Q: What does HSE06 give for Cu₂Ga₂Te₃Se (111̄) [C2] (GaTe-terminated, with CuTe beneath, from the bulk band edges)?
A: The CBM depth below vacuum is 3.9 eV.

Q: What does HSE06 give for ZrP₂S₇ (100) [Fddd] (S-terminated, with S and S beneath, from the bulk band edges)?
A: The CBM depth below vacuum is 4.4 eV.